Simulation summary

formula, case, method, remark, electric quadrupole interaction constant C_Q(⁶⁷Zn) [MHz]
amorphous form of InGaZnO4, "Zn atom (bonded to 4 O; 3.15 Å from the defect) at an O vacancy (charge 0; the missing O was bonded to 2 In, 1 Ga and 1 Zn; nearest metals In at 1.8 Å, Zn at 1.9 Å, Ga at 2.2 Å, In at 2.7 Å and Zn at 3.2 Å)", LAK on r2SCAN geometries, such values missed their lab check; a learned potential made the glass, 23.4